Simulation summary

ErCo2Si2 [I4/mmm] was studied in r2SCAN, for the best-conducting or the mean polarisation (remark: above a zero of ε1 at 1.94 eV that is too damped to count), where its lowest plasmon energy (best-conducting or mean polarization) equals 17.72 eV.